With RPBE at r²SCAN's lattice, we obtain for the P–Mg complex (P$_\text{In}$–Mg$_\text{In}$) in InP (defect charge +1, Cs point symmetry) (remark: further local modes may be missing) a mean separation of the defect's phosphorus atom from 4 neighbouring phosphorus atoms in a cell of 64 lattice sites sampled at one k-point of 2.260 Å and a ⟨d(Mg–P)⟩ (defect Mg, 3 neighbors, 64-site cell, 1 k-point) of 2.502 Å.